DFT results

Zn₄MgS₅ in R3m, on the lattice of MgCd4S5
functional: HSE
computed band gap: 2.49 eV

BiMgO₃ in R-3, +1% biaxial strain in the (10-10) plane
functional: HISS
computed band gap: 2.61 eV

VTaN₂ in Pmn2₁
functional: rMS-RPBEl
computed band gap: 0.00 eV

YZn2Ge in P4/mmm, +1.6% biaxial strain in the (001) plane
functional: MN12-SX
computed band gap: 0.00 eV

Mg₃Ba₃SbAs₂H₃ in R3
functional: HSEsol
computed band gap: 2.27 eV

Hg₂AgBS₄ in I-4
functional: HSE
computed band gap: 1.31 eV

Al₂InP₂As in P3m1, on the lattice of GaAl2P2As
functional: rSCAN
computed band gap: 1.49 eV

ZnCu₂SiSe₂Te₂ in Fmm2, +2% uniaxial strain along [001], other dimensions held
functional: GGA-PBEsol
remark: doubtful: the gap is so narrow that the bands may be crossed or inverted
computed band gap: 0.02 eV